Calculated properties

We ran TPSS on Sc3TaCo4 (P4/mmm) (+2% biaxial strain in the (001) plane) and found that its N(E) within ~0.2 eV of E$_F$ is 0.993 states/eV per atom.

We ran r²SCAN+rVV10 on intermetallic NiAgCu$_5$ (R3m, rhombohedral) (+2% equibiaxial strain in (0001), other strain components zero) and found that its N(E) within ~0.2 eV of E$_F$ is 0.437 states/eV per atom.

When NaMg5 (P6/mmm) is calculated with vdW-DF3-opt2, the N(E) within ~0.2 eV of E$_F$ is 0.414 states/eV per atom, the G$_H$ is 16.40 GPa, the Hill-averaged Young's modulus is 40.48 GPa, the elastic stiffness coefficient c$_{11}$ is 43.40 GPa, the elastic stiffness coefficient c$_{12}$ is 13.90 GPa and the elastic stiffness coefficient c$_{13}$ is 14.23 GPa.

When intermetallic WMnFeZn (F$\bar{4}$3m, cubic) is calculated with PBEsol, the N(E) within ~0.2 eV of E$_F$ is 0.919 states/eV per atom, the avg. Fermi velocity v$_F$ is 1.848 10⁵ m/s, the spin polarization around the Fermi energy is -74.42 %, the G$_H$ is 113.4 GPa, the Hill-averaged Young's modulus is 296.8 GPa and the elastic stiffness coefficient c$_{11}$ is 353.0 GPa.

We ran r2SCAN on intermetallic YCuZnAl$_2$ (I4mm, tetragonal) and found that its N(E) within ~0.2 eV of E$_F$ is 0.346 states/eV per atom.

When intermetallic Fe$_7$Ir (P4/mmm, tetragonal) is calculated with PBEsol, the N(E) within ~0.2 eV of E$_F$ is 0.847 states/eV per atom, the spin polarization around the Fermi energy is 26.86 %, the G$_H$ is 98.20 GPa, the Hill-averaged Young's modulus is 255.3 GPa, the elastic stiffness coefficient c$_{11}$ is 365.3 GPa and the elastic stiffness coefficient c$_{12}$ is 97.82 GPa.

When tin bismuth arsenide (SnBiAs$_2$) (R3m, rhombohedral) is calculated with r²SCAN+rVV10, the N(E) within ~0.2 eV of E$_F$ is 0.465 states/eV per atom and the avg. Fermi velocity v$_F$ is 6.464 10⁵ m/s.

We ran revTPSS on PtPd3Ni2Si3 (Amm2) (+0.75% biaxial strain in the (001) plane) and found that its N(E) within ~0.2 eV of E$_F$ is 0.245 states/eV per atom.